First-principles data

hexagonal Zr3NiPtAuAl3 in P-6
functional: r2SCAN
electrons per atom (filled shells, Zr 4d): 3.0
band centre from the Fermi level (filled shells, Zr 4d): -2.33 eV
electrons per atom (filled shells, Ni 3d): 8.8
band centre from the Fermi level (filled shells, Ni 3d): -2.42 eV
electrons per atom (filled shells, Pt 5d): 8.8
band centre from the Fermi level (filled shells, Pt 5d): -4.25 eV

rhombohedral Tl2CaHfO6 in R3
functional: r2SCAN
electrons per atom (filled shells, O 2p): 5.0
band centre from the valence band top (filled shells, O 2p): -1.63 eV

hexagonal LaCuAs in P6_3/mmc
functional: r2SCAN
electrons per atom (filled shells, As 4s): 1.5
band centre from the Fermi level (filled shells, As 4s): -11.50 eV
electrons per atom (filled shells, As 4p): 3.9
band centre from the Fermi level (filled shells, As 4p): -3.45 eV

monoclinic C10H14MnO12 in C2/c
functional: r²SCAN+U+rVV10
electrons per atom (filled shells, Mn 3d): 5.2
band centre from the valence band top (filled shells, Mn 3d): -2.03 eV
electrons per atom (filled shells, H 1s): 0.5
band centre from the valence band top (filled shells, H 1s): -6.94 eV
electrons per atom (filled shells, C 2p): 2.3
band centre from the valence band top (filled shells, C 2p): -6.34 eV

orthorhombic CeEuAgTe3 in Cmcm
functional: r²SCAN+rVV10
electrons per atom (filled shells, Eu 4f): 7.0
band centre from the valence band top (filled shells, Eu 4f): -0.06 eV
electrons per atom (filled shells, Te 5s): 1.7
band centre from the valence band top (filled shells, Te 5s): -11.40 eV
electrons per atom (filled shells, Te 5p): 4.6
band centre from the valence band top (filled shells, Te 5p): -2.87 eV

tetragonal FeInNpO6 in P4_2nm
functional: r²SCAN+U
electrons per atom (filled shells, Fe 3d): 5.6
band centre from the valence band top (filled shells, Fe 3d): -5.93 eV
electrons per atom (filled shells, In 5s): 0.5
band centre from the valence band top (filled shells, In 5s): -5.56 eV
electrons per atom (filled shells, In 5p): 0.7
band centre from the valence band top (filled shells, In 5p): -3.66 eV

La2AgAuZn4 in Amm2
functional: r2SCAN
electrons per atom (filled shells, Au 5d): 9.6
band centre from the Fermi level (filled shells, Au 5d): -4.92 eV
electrons per atom (filled shells, Zn 3d): 10
band centre from the Fermi level (filled shells, Zn 3d): -7.40 eV

orthorhombic Ni4Pt3Zn in Pmma
functional: r2SCAN
electrons per atom (filled shells, Ni 3d): 8.8
band centre from the Fermi level (filled shells, Ni 3d): -1.99 eV
electrons per atom (filled shells, Pt 5d): 9.1
band centre from the Fermi level (filled shells, Pt 5d): -3.77 eV
electrons per atom (filled shells, Zn 3d): 10
band centre from the Fermi level (filled shells, Zn 3d): -7.33 eV

orthorhombic AuZnGa4 in P222
functional: r2SCAN
electrons per atom (filled shells, Au 5d): 9.5
band centre from the Fermi level (filled shells, Au 5d): -5.50 eV
electrons per atom (filled shells, Zn 3d): 9.9
band centre from the Fermi level (filled shells, Zn 3d): -8.01 eV
electrons per atom (filled shells, Ga 4s): 1.3
band centre from the Fermi level (filled shells, Ga 4s): -5.96 eV

tetragonal NaCu2HgF8 in I422
functional: r2SCAN
electrons per atom (filled shells, Cu 3d): 9.0
band centre from the Fermi level (filled shells, Cu 3d): -2.43 eV
electrons per atom (filled shells, Hg 5d): 9.9
band centre from the Fermi level (filled shells, Hg 5d): -4.44 eV
electrons per atom (filled shells, F 2p): 5.7
band centre from the Fermi level (filled shells, F 2p): -3.58 eV

tetragonal Ti2TaRh in P4/mmm
functional: r2SCAN
electrons per atom (filled shells, Ti 3d): 2.8
band centre from the Fermi level (filled shells, Ti 3d): -1.84 eV
electrons per atom (filled shells, Ta 5d): 4.1
band centre from the Fermi level (filled shells, Ta 5d): -1.77 eV
electrons per atom (filled shells, Rh 4d): 8.3
band centre from the Fermi level (filled shells, Rh 4d): -3.33 eV

triclinic TlScSn2Br8 in P-1
functional: r²SCAN+rVV10
electrons per atom (filled shells, Sn 5p): 1.5
electrons per atom (filled shells, Br 4p): 5.4
band centre from the valence band top (filled shells, Br 4p): -2.02 eV

CePt2In in P63/mmc
functional: r2SCAN
electrons per atom (filled shells, In 5s): 1.2
band centre from the Fermi level (filled shells, In 5s): -6.17 eV
electrons per atom (filled shells, In 5p): 2.0
band centre from the Fermi level (filled shells, In 5p): -3.31 eV

tetragonal Ba4SrFe5O15 in P4/mmm
functional: r²SCAN+U
electrons per atom (filled shells, Ba 5p): 5.9
band centre from the Fermi level (filled shells, Ba 5p): -9.98 eV
electrons per atom (filled shells, Fe 3d): 5.6
band centre from the Fermi level (filled shells, Fe 3d): -5.92 eV
electrons per atom (filled shells, O 2p): 5.1
band centre from the Fermi level (filled shells, O 2p): -2.23 eV

tetragonal La2CuZn4Ga3 in P-4m2
functional: r2SCAN
electrons per atom (filled shells, La 5d): 2.4
band centre from the Fermi level (filled shells, La 5d): -2.14 eV
electrons per atom (filled shells, La 4f): 0.2
band centre from the Fermi level (filled shells, La 4f): -1.56 eV
electrons per atom (filled shells, Cu 3d): 9.7
band centre from the Fermi level (filled shells, Cu 3d): -2.83 eV

hexagonal Hf4ZnSnN2 in P-6m2
functional: r2SCAN
electrons per atom (filled shells, Hf 5d): 2.9
band centre from the Fermi level (filled shells, Hf 5d): -3.14 eV
electrons per atom (filled shells, Zn 3d): 9.9
band centre from the Fermi level (filled shells, Zn 3d): -7.09 eV
electrons per atom (filled shells, Sn 5s): 1.3
band centre from the Fermi level (filled shells, Sn 5s): -8.21 eV